First-principles data

compound, symmetry, case, functional, remark, result
Lu5Pb3, #193, r2SCAN lattice parameters and atomic positions, r2SCAN + Boltzmann transport with a constant relaxation time, this method missed its lab check on Hall coefficients for a constant mean free path, "ordinary Hall effect (OHE) coefficient in a weak a-axis magnetic field at 295 K (negative for electrons) -18.5 ×10⁻¹⁰ m³/C; initial slope dρ_H/dB of the ordinary Hall resistivity at 295 K for B ∥ c (negative if electron-like) 1.48 ×10⁻¹⁰ m³/C; 295 K ordinary Hall coeff. (low field, avg. over directions, − for electrons, + for holes) -11.8 ×10⁻¹⁰ m³/C"
Heusler LiPd2Ge, -, r2SCAN lattice parameters and atomic positions, r2SCAN + SOC + Boltzmann transport with a constant mean free path, the same calculation in r2SCAN missed its lab check; the lattice has imaginary phonons at 295 K in one or more functionals, "295 K ordinary Hall coeff. (low field, − for electrons, + for holes) 0.010 ×10⁻¹⁰ m³/C"
Li2Pt, #191, r2SCAN lattice parameters and atomic positions, r2SCAN + Boltzmann transport with a constant mean free path, this method missed its lab check; the lattice has imaginary phonons at 295 K in one or more functionals; a component's sign depends on the scattering that is assumed; so anisotropic that a polycrystal's value can lie far from the mean, "ordinary Hall effect (OHE) coefficient in a weak a-axis magnetic field at 295 K (negative for electrons) -1.95 ×10⁻¹⁰ m³/C; initial slope dρ_H/dB of the ordinary Hall resistivity at 295 K for B ∥ c (negative if electron-like) -4.49 ×10⁻¹⁰ m³/C; 295 K ordinary Hall coeff. (low field, avg. over directions, − for electrons, + for holes) -2.79 ×10⁻¹⁰ m³/C"
CaAuSn, Imm2, "r2SCAN structure, axes a < b < c", HSE06 + Boltzmann transport with a constant mean free path, the same calculation in r2SCAN missed its lab check; a component's sign depends on the scattering that is assumed; so anisotropic that a polycrystal's value can lie far from the mean, "ordinary Hall effect (OHE) coefficient in a weak a-axis magnetic field at 295 K (negative for electrons) -5.85 ×10⁻¹⁰ m³/C; normal Hall coefficient at 295 K (low field along b, negative for n-type conduction) 16.8 ×10⁻¹⁰ m³/C; initial slope dρ_H/dB of the ordinary Hall resistivity at 295 K for B ∥ c (negative if electron-like) -8.55 ×10⁻¹⁰ m³/C; 295 K ordinary Hall coeff. (low field, avg. over directions, − for electrons, + for holes) 0.807 ×10⁻¹⁰ m³/C"
Zr5AgIn3, #193, r2SCAN lattice parameters and atomic positions, r2SCAN + Boltzmann transport with a constant relaxation time, this method missed its lab check on Hall coefficients for a constant mean free path; a component's sign depends on the scattering that is assumed; so anisotropic that a polycrystal's value can lie far from the mean, "ordinary Hall effect (OHE) coefficient in a weak a-axis magnetic field at 295 K (negative for electrons) -1.92 ×10⁻¹⁰ m³/C; initial slope dρ_H/dB of the ordinary Hall resistivity at 295 K for B ∥ c (negative if electron-like) 12.3 ×10⁻¹⁰ m³/C; 295 K ordinary Hall coeff. (low field, avg. over directions, − for electrons, + for holes) 2.82 ×10⁻¹⁰ m³/C"
LiPd2Tl, #139, r2SCAN lattice parameters and atomic positions, r2SCAN + SOC + Boltzmann transport with a constant relaxation time, the same calculation in r2SCAN missed its lab check on Hall coefficients for a constant mean free path; the mean Hall coefficient's sign depends on the scattering that is assumed; so anisotropic that a polycrystal's value can lie far from the mean, "ordinary Hall effect (OHE) coefficient in a weak a-axis magnetic field at 295 K (negative for electrons) -0.879 ×10⁻¹⁰ m³/C; initial slope dρ_H/dB of the ordinary Hall resistivity at 295 K for B ∥ c (negative if electron-like) 0.978 ×10⁻¹⁰ m³/C; 295 K ordinary Hall coeff. (low field, avg. over directions, − for electrons, + for holes) -0.260 ×10⁻¹⁰ m³/C"
WP2, Cmc21, axes a < c < b, r2SCAN + Boltzmann transport with electron-phonon scattering, this method missed its lab check on Hall coefficients for a constant mean free path; so anisotropic that a polycrystal's value can lie far from the mean, "ordinary Hall effect (OHE) coefficient in a weak a-axis magnetic field at 295 K (negative for electrons) -22.3 ×10⁻¹⁰ m³/C; normal Hall coefficient at 295 K (low field along b, negative for n-type conduction) -8.68 ×10⁻¹⁰ m³/C; initial slope dρ_H/dB of the ordinary Hall resistivity at 295 K for B ∥ c (negative if electron-like) -26.7 ×10⁻¹⁰ m³/C; 295 K ordinary Hall coeff. (low field, avg. over directions, − for electrons, + for holes) -19.2 ×10⁻¹⁰ m³/C; Hall mobility μ_H limited by electron-phonon scattering (T = 295 K, from orientationally averaged quantities) 57 cm²/(V s)"
HfCo2Si2, #139, r2SCAN lattice parameters and atomic positions, r2SCAN + Boltzmann transport with a constant mean free path, "this method missed its lab check; a component's sign depends on the scattering that is assumed; the bands' parts of the mean Hall coefficient nearly cancel, so unequal scattering could change even its sign", "ordinary Hall effect (OHE) coefficient in a weak a-axis magnetic field at 295 K (negative for electrons) 0.421 ×10⁻¹⁰ m³/C; initial slope dρ_H/dB of the ordinary Hall resistivity at 295 K for B ∥ c (negative if electron-like) -0.143 ×10⁻¹⁰ m³/C; 295 K ordinary Hall coeff. (low field, avg. over directions, − for electrons, + for holes) 0.233 ×10⁻¹⁰ m³/C"
ZrCo6Ge6, #191, r2SCAN lattice parameters and atomic positions, r2SCAN + SOC + Boltzmann transport with a constant relaxation time, the same calculation in r2SCAN missed its lab check on Hall coefficients for a constant mean free path; so anisotropic that a polycrystal's value can lie far from the mean, "ordinary Hall effect (OHE) coefficient in a weak a-axis magnetic field at 295 K (negative for electrons) 1.73 ×10⁻¹⁰ m³/C; initial slope dρ_H/dB of the ordinary Hall resistivity at 295 K for B ∥ c (negative if electron-like) 5.83 ×10⁻¹⁰ m³/C; 295 K ordinary Hall coeff. (low field, avg. over directions, − for electrons, + for holes) 3.10 ×10⁻¹⁰ m³/C"
Hf3Cu4Ge2, #189, r2SCAN lattice parameters and atomic positions, r2SCAN + Boltzmann transport with a constant mean free path, this method missed its lab check, "ordinary Hall effect (OHE) coefficient in a weak a-axis magnetic field at 295 K (negative for electrons) -6.67 ×10⁻¹⁰ m³/C; initial slope dρ_H/dB of the ordinary Hall resistivity at 295 K for B ∥ c (negative if electron-like) 0.248 ×10⁻¹⁰ m³/C; 295 K ordinary Hall coeff. (low field, avg. over directions, − for electrons, + for holes) -4.36 ×10⁻¹⁰ m³/C"
CaPdCd, #62, "structure optimized with r2SCAN, axes chosen so that c > a > b", PBEsol + Boltzmann transport with a constant mean free path, the same calculation in r2SCAN missed its lab check; a component's sign depends on the scattering that is assumed, "ordinary Hall effect (OHE) coefficient in a weak a-axis magnetic field at 295 K (negative for electrons) -0.509 ×10⁻¹⁰ m³/C; normal Hall coefficient at 295 K (low field along b, negative for n-type conduction) -2.46 ×10⁻¹⁰ m³/C; initial slope dρ_H/dB of the ordinary Hall resistivity at 295 K for B ∥ c (negative if electron-like) -1.57 ×10⁻¹⁰ m³/C; 295 K ordinary Hall coeff. (low field, avg. over directions, − for electrons, + for holes) -1.51 ×10⁻¹⁰ m³/C"
HfCuGe2, #129, r2SCAN lattice parameters and atomic positions, HSE06 + Boltzmann transport with a constant mean free path, the same calculation in r2SCAN missed its lab check, "ordinary Hall effect (OHE) coefficient in a weak a-axis magnetic field at 295 K (negative for electrons) 5.24 ×10⁻¹⁰ m³/C; initial slope dρ_H/dB of the ordinary Hall resistivity at 295 K for B ∥ c (negative if electron-like) 2.11 ×10⁻¹⁰ m³/C; 295 K ordinary Hall coeff. (low field, avg. over directions, − for electrons, + for holes) 4.19 ×10⁻¹⁰ m³/C"
1H-CaAlSi, #187, -, PBEsol + Boltzmann transport with electron-phonon scattering, the same calculation in r2SCAN missed its lab check on Hall coefficients for a constant mean free path; the phonons aren't converged, "ordinary Hall effect (OHE) coefficient in a weak a-axis magnetic field at 295 K (negative for electrons) -0.154 ×10⁻¹⁰ m³/C; initial slope dρ_H/dB of the ordinary Hall resistivity at 295 K for B ∥ c (negative if electron-like) -3.57 ×10⁻¹⁰ m³/C; 295 K ordinary Hall coeff. (low field, avg. over directions, − for electrons, + for holes) -1.29 ×10⁻¹⁰ m³/C; Hall mobility μ_H limited by electron-phonon scattering (T = 295 K, from orientationally averaged quantities) 1.8 cm²/(V s)"
Ca2AgSi3, Fmmm, "r2SCAN structure, axes a < b < c", PBEsol + Boltzmann transport with a constant mean free path, the same calculation in r2SCAN missed its lab check; the mean Hall coefficient's sign depends on the scattering that is assumed; so anisotropic that a polycrystal's value can lie far from the mean, "ordinary Hall effect (OHE) coefficient in a weak a-axis magnetic field at 295 K (negative for electrons) -1.44 ×10⁻¹⁰ m³/C; normal Hall coefficient at 295 K (low field along b, negative for n-type conduction) -18.9 ×10⁻¹⁰ m³/C; initial slope dρ_H/dB of the ordinary Hall resistivity at 295 K for B ∥ c (negative if electron-like) 7.55 ×10⁻¹⁰ m³/C; 295 K ordinary Hall coeff. (low field, avg. over directions, − for electrons, + for holes) -4.27 ×10⁻¹⁰ m³/C"
B2 RuGa, #221, r2SCAN lattice parameters and atomic positions, HSE06 + Boltzmann transport with a constant mean free path, the same calculation in r2SCAN missed its lab check, "295 K ordinary Hall coeff. (low field, − for electrons, + for holes) 1.74 ×10⁻¹⁰ m³/C"
CrB-type zirconium monosilicide, -, "structure optimized with r2SCAN, axes chosen so that b > a > c", PBEsol + Boltzmann transport with a constant mean free path, the same calculation in r2SCAN missed its lab check; a component's sign depends on the scattering that is assumed, "ordinary Hall effect (OHE) coefficient in a weak a-axis magnetic field at 295 K (negative for electrons) -12.2 ×10⁻¹⁰ m³/C; normal Hall coefficient at 295 K (low field along b, negative for n-type conduction) -1.18 ×10⁻¹⁰ m³/C; initial slope dρ_H/dB of the ordinary Hall resistivity at 295 K for B ∥ c (negative if electron-like) -17.8 ×10⁻¹⁰ m³/C; 295 K ordinary Hall coeff. (low field, avg. over directions, − for electrons, + for holes) -10.4 ×10⁻¹⁰ m³/C"
MoCo2B4, #71, lattice parameters a < b < c, r2SCAN + Boltzmann transport with electron-phonon scattering, this method missed its lab check on Hall coefficients for a constant mean free path; may not be converged, "ordinary Hall effect (OHE) coefficient in a weak a-axis magnetic field at 295 K (negative for electrons) 0.242 ×10⁻¹⁰ m³/C; normal Hall coefficient at 295 K (low field along b, negative for n-type conduction) -1.62 ×10⁻¹⁰ m³/C; initial slope dρ_H/dB of the ordinary Hall resistivity at 295 K for B ∥ c (negative if electron-like) 0.733 ×10⁻¹⁰ m³/C; 295 K ordinary Hall coeff. (low field, avg. over directions, − for electrons, + for holes) -0.215 ×10⁻¹⁰ m³/C; Hall mobility μ_H limited by electron-phonon scattering (T = 295 K, from orientationally averaged quantities) 2.0 cm²/(V s)"
elemental gallium-I, -, "at the r2SCAN equilibrium geometry, lattice constants ordered a < c < b", PBEsol + Boltzmann transport with a constant relaxation time, the same calculation in r2SCAN missed its lab check on Hall coefficients for a constant mean free path; a component's sign depends on the scattering that is assumed; so anisotropic that a polycrystal's value can lie far from the mean, "ordinary Hall effect (OHE) coefficient in a weak a-axis magnetic field at 295 K (negative for electrons) -4.57 ×10⁻¹⁰ m³/C; normal Hall coefficient at 295 K (low field along b, negative for n-type conduction) -1.48 ×10⁻¹⁰ m³/C; initial slope dρ_H/dB of the ordinary Hall resistivity at 295 K for B ∥ c (negative if electron-like) -2.73 ×10⁻¹⁰ m³/C; 295 K ordinary Hall coeff. (low field, avg. over directions, − for electrons, + for holes) -2.93 ×10⁻¹⁰ m³/C"
Pd3Te2, #63, "at the r2SCAN equilibrium geometry, lattice constants ordered a < c < b", r2SCAN + Boltzmann transport with a constant relaxation time, this method missed its lab check on Hall coefficients for a constant mean free path; a component's sign depends on the scattering that is assumed; so anisotropic that a polycrystal's value can lie far from the mean, "ordinary Hall effect (OHE) coefficient in a weak a-axis magnetic field at 295 K (negative for electrons) 1.28 ×10⁻¹⁰ m³/C; normal Hall coefficient at 295 K (low field along b, negative for n-type conduction) -0.197 ×10⁻¹⁰ m³/C; initial slope dρ_H/dB of the ordinary Hall resistivity at 295 K for B ∥ c (negative if electron-like) 1.51 ×10⁻¹⁰ m³/C; 295 K ordinary Hall coeff. (low field, avg. over directions, − for electrons, + for holes) 0.865 ×10⁻¹⁰ m³/C"
WNiP2, #194, r2SCAN lattice parameters and atomic positions, PBEsol + Boltzmann transport with a constant relaxation time, the same calculation in r2SCAN missed its lab check on Hall coefficients for a constant mean free path, "ordinary Hall effect (OHE) coefficient in a weak a-axis magnetic field at 295 K (negative for electrons) 1.72 ×10⁻¹⁰ m³/C; initial slope dρ_H/dB of the ordinary Hall resistivity at 295 K for B ∥ c (negative if electron-like) -7.67 ×10⁻¹⁰ m³/C; 295 K ordinary Hall coeff. (low field, avg. over directions, − for electrons, + for holes) -1.41 ×10⁻¹⁰ m³/C"
SrPtIn2, #63, "at the r2SCAN equilibrium geometry, lattice constants ordered a < c < b", r2SCAN + SOC + Boltzmann transport with a constant relaxation time, the same calculation in r2SCAN missed its lab check on Hall coefficients for a constant mean free path, "ordinary Hall effect (OHE) coefficient in a weak a-axis magnetic field at 295 K (negative for electrons) -4.66 ×10⁻¹⁰ m³/C; normal Hall coefficient at 295 K (low field along b, negative for n-type conduction) 3.01 ×10⁻¹⁰ m³/C; initial slope dρ_H/dB of the ordinary Hall resistivity at 295 K for B ∥ c (negative if electron-like) 0.006 ×10⁻¹⁰ m³/C; 295 K ordinary Hall coeff. (low field, avg. over directions, − for electrons, + for holes) -0.550 ×10⁻¹⁰ m³/C"
LaFe4P12, Im-3, r2SCAN structure, r2SCAN + SOC + Boltzmann transport with a constant mean free path, the same calculation in r2SCAN missed its lab check, "295 K ordinary Hall coeff. (low field, − for electrons, + for holes) 7.24 ×10⁻¹⁰ m³/C"
LuRhIn, #62, "structure optimized with r2SCAN, axes chosen so that c > a > b", HSE06 + Boltzmann transport with a constant relaxation time, the same calculation in r2SCAN missed its lab check on Hall coefficients for a constant mean free path; so anisotropic that a polycrystal's value can lie far from the mean, "ordinary Hall effect (OHE) coefficient in a weak a-axis magnetic field at 295 K (negative for electrons) 4.05 ×10⁻¹⁰ m³/C; normal Hall coefficient at 295 K (low field along b, negative for n-type conduction) 6.62 ×10⁻¹⁰ m³/C; initial slope dρ_H/dB of the ordinary Hall resistivity at 295 K for B ∥ c (negative if electron-like) 3.04 ×10⁻¹⁰ m³/C; 295 K ordinary Hall coeff. (low field, avg. over directions, − for electrons, + for holes) 4.57 ×10⁻¹⁰ m³/C"
LaPdGa6, #123, r2SCAN lattice parameters and atomic positions, LAK + Boltzmann transport with a constant relaxation time, the same calculation in r2SCAN missed its lab check on Hall coefficients for a constant mean free path; so anisotropic that a polycrystal's value can lie far from the mean, "ordinary Hall effect (OHE) coefficient in a weak a-axis magnetic field at 295 K (negative for electrons) 4.13 ×10⁻¹⁰ m³/C; initial slope dρ_H/dB of the ordinary Hall resistivity at 295 K for B ∥ c (negative if electron-like) 2.36 ×10⁻¹⁰ m³/C; 295 K ordinary Hall coeff. (low field, avg. over directions, − for electrons, + for holes) 3.54 ×10⁻¹⁰ m³/C"